We ran transition-state theory on ωB97M-V//r2SCAN+rVV10 on tetrakis(tert-butoxo)hafnium adsorbed on a full inhibitor layer of acetic acid (bound by AcOH + OH* → C2H3O2* + H2O; 3.4 per nm²) on a-SiO₂ with a surface OH coverage of 4.1 per nm² (lateral cell area: 1.45 nm²) (remark: not checked against measurements; one patch of a glass that a learned potential made; the slab has a lower form; with estimated vibrations) and found that its Arrhenius parameter E_a of molecular desorption at 250 °C is 1.30 eV, its log10 of the molecular desorption rate constant in s⁻¹ at 150 °C is 7.3, its log10 of the molecular desorption rate constant in s⁻¹ at 250 °C is 10.3 and its log10 of the molecular desorption rate constant in s⁻¹ at 350 °C is 12.3. When bis(ethylcyclopentadienyl)ruthenium adsorbed on a full inhibitor layer of trichloro(propyl)silane (bound by Si(nPr)Cl3 → SiC3H7Cl* + 2 Cl*; 1.3 per nm²) on bare (0001) face of ruthenium (lateral cell area: 1.57 nm²) is calculated with transition-state theory on rev-vdW-DF2//r2SCAN+rVV10 (remark: not checked against measurements; with estimated vibrations), the Arrhenius parameter E_a of molecular desorption at 250 °C is 1.59 eV, the log10 of the molecular desorption rate constant in s⁻¹ at 150 °C is -0.4, the log10 of the molecular desorption rate constant in s⁻¹ at 250 °C is 3.2 and the log10 of the molecular desorption rate constant in s⁻¹ at 350 °C is 5.6. When SiH4 adsorbed on amorphous Si₃N₄ film surface with NH₂ and NH site densities of 4.3 and 4.3 nm⁻², respectively (lateral cell area: 1.16 nm²) is calculated with transition-state theory on optB88-vdW//r2SCAN+rVV10 (remark: not checked against measurements; one patch of a glass that a learned potential made; the slab has a lower form), the Arrhenius parameter E_a of molecular desorption at 250 °C is 0.32 eV, the log10 of the molecular desorption rate constant in s⁻¹ at 150 °C is 10.8, the log10 of the molecular desorption rate constant in s⁻¹ at 250 °C is 11.6, the log10 of the molecular desorption rate constant in s⁻¹ at 350 °C is 12.1 and the log10 of the molecular desorption rate constant in s⁻¹ at 450 °C is 12.4. When thiophene adsorbed on a-Al₂O₃ with a surface OH coverage of 7.2 per nm² (lateral cell area: 1.11 nm²) is calculated with transition-state theory on ωB97M-V//r2SCAN+rVV10 (remark: not checked against measurements; includes a surface proton's move; one patch of a glass that a learned potential made; the slab has a lower form), the Arrhenius parameter E_a of molecular desorption at 250 °C is 0.64 eV, the log10 of the molecular desorption rate constant in s⁻¹ at 150 °C is 8.3, the log10 of the molecular desorption rate constant in s⁻¹ at 250 °C is 9.8, the log10 of the molecular desorption rate constant in s⁻¹ at 350 °C is 10.7 and the log10 of the molecular desorption rate constant in s⁻¹ at 450 °C is 11.4. We ran transition-state theory on rev-vdW-DF2//r2SCAN+rVV10 on tetrakis(tert-butoxo)hafnium adsorbed on a full inhibitor layer of trimethoxy(propyl)silane (bound by Si(nPr)(OMe)3 → SiC5H13O2* + CH2O* + ½ H2; 2.0 per nm²), less one molecule per cell, on bare W(110) (1.48 nm² cell) (remark: not checked against measurements; the reference layer relaxed to a lower form; with estimated vibrations) and found that its Arrhenius parameter E_a of molecular desorption at 250 °C is 0.97 eV, its log10 of the molecular desorption rate constant in s⁻¹ at 150 °C is 9.2, its log10 of the molecular desorption rate constant in s⁻¹ at 250 °C is 11.5 and its log10 of the molecular desorption rate constant in s⁻¹ at 350 °C is 13.0.